First-principles data

We ran HSE06 + Boltzmann transport with a constant mean free path on YRhSn (P-62m) (r2SCAN structure) (remark: the same calculation in r2SCAN missed its lab check; so anisotropic that a polycrystal's value can lie far from the mean) and found that its apparent charge-carrier density from the modulus of the mean Hall constant at 295 K is 2.11 ×10²² cm⁻³ and its Hall mobility μH at 295 K per nanometer of mean free path is 1.40 cm² V⁻¹ s⁻¹. We ran transition-state theory on ωB97M-V//r2SCAN+rVV10 on the reaction [C5H7O2]* + Ru(EtCp)2 → EtCp* + [C5H7O2]Ru(EtCp)* (Ru(EtCp)2 = bis(ethylcyclopentadienyl)ruthenium) at a full inhibitor layer of acetylacetone (enol) (bound by Hacac + OH* → C5H7O2* + H2O; 3.3 per nm²) on amorphous HfO2 surface bearing 6.7 OH groups per nm² (1.19 nm² cell, gas at 10 Pa) (remark: not checked against measurements; crowded by its periodic images; from a constrained structure, not a true saddle; one patch of a glass that a learned potential made; the final products' energy is unknown; with estimated vibrations) and found that its log₁₀ of the net reaction rate per surface site (s⁻¹) at 150 °C, side reactions ignored is -50.1, its log₁₀ of the net reaction rate per surface site (s⁻¹) at 250 °C, side reactions ignored is -40.9 and its log₁₀ of the net reaction rate per surface site (s⁻¹) at 350 °C, side reactions ignored is -34.6. We ran PBEsol on a 4-atom In cluster on W(110) (lowest form found, unreacted with the surface) (remark: the same calculation in r2SCAN+rVV10 missed its lab check) and found that its Eb = [n E_adatom/slab − E_cluster/slab − (n − 1) E_slab]/n is 0.23 eV, its E_detach (one atom to an isolated adatom) is 0.39 eV, its energy released per atom on forming the adsorbed cluster from free gas-phase atoms (positive if exothermic) is 3.54 eV and its fragmentation energy, N → 2 + 2 atoms, both fragments adsorbed is 0.44 eV. We ran r2SCAN on lanthanum oxide (P-3m1) (A-type structure, in shear on (11-20) along [0001], other stresses relaxed) (remark: the indices depend on the axes' setting, which may be turned 180° about c from the usual one) and found that its La-O bond length (most elongated bond of this type) under a shear strain of 0% is 2.726 Å, its La-O bond length (most elongated bond of this type) under a shear strain of 1.4% is 2.764 Å, its La-O bond length (most elongated bond of this type) under a shear strain of 3.5% is 2.823 Å, its La-O bond length (most elongated bond of this type) under a shear strain of 7% is 2.931 Å, its La-O bond length (most elongated bond of this type) under a shear strain of 10.5% is 3.054 Å and its La-O bond length (most elongated bond of this type) under a shear strain of 14% is 3.189 Å. When the initial uptake of MoCl5 after the inhibitor 1-octanethiol (100 Pa; a layer with a one-molecule gap in each cell wherever it stays) on bare Mo(110) as against amorphous SiO2 with 4.1 × 10¹⁴ OH/cm² (precursor at 10 Pa) is calculated with transition-state theory on optB88-vdW//r2SCAN+rVV10 (no better than guessing on published processes) (remark: r2SCAN+rVV10 missed its lab check on sticking probabilities; first steps on ideal surfaces, not a film's selectivity; one patch of a glass that a learned potential made; the slab has a lower form; this approach missed its lab check on selectivity; uptake on Mo(110) is rough; uptake on SiO2 may be too low), the log10 of the uptake rate ratio of Mo(110) to SiO2 at 250 °C is -2.4, the log10 of the uptake rate ratio of Mo(110) to SiO2 at 400 °C is -2.6 and the log10 of the uptake rate ratio of Mo(110) to SiO2 at 550 °C is -2.3. When interstitial H in a stack of amorphous HfO2 between TaN(001) electrodes with 4.8 more O per nm² (1.8 Å from the electrode's outer plane at interface 1, 8.0×10¹³ per cm²) is calculated with HSE06 (remark: one site in one model; only its sign was checked against measurements), the electron injection barrier shift (positive = EWF increase) is 0.07 eV. We ran r2SCAN+rVV10 on one Kr atom in methylated silica glass (SiCOH) with three Si atoms for every two methyl groups (simulation cell Si27C18O45H54) (at one cell's bottleneck, centred 1.54 Å from the nearest atom of the undisturbed glass, closest contact Kr to H 2.74 Å) (remark: not checked against measurements; the glass is a bond-switching model) and found that its energy barrier for permeation from the gas phase to the highest saddle point on the most favourable path through the glass is 0.71 eV, its activation energy for diffusion, from the most stable site to the top of the easiest path through the glass is 0.86 eV and its zero-point energy correction to the permeation barrier is 0.01 eV. When a Zn atom (bonded to 4 O; 3.27 Å from the defect) at an O vacancy (charge 0; the missing O was bonded to 1 In, 1 Ga and 1 Zn; nearest metals Ga at 1.4 Å, In at 1.8 Å, Zn at 2.4 Å, Zn at 3.2 Å and Zn at 3.3 Å) in In-Ga-Zn oxide (amorphous, 1:1:2 metal atomic ratio) is calculated with LAK on r2SCAN geometries (remark: such values missed their lab check; a learned potential made the glass), the ⁶⁷Zn quadrupole coupling constant (C_Q) is -18.0 MHz.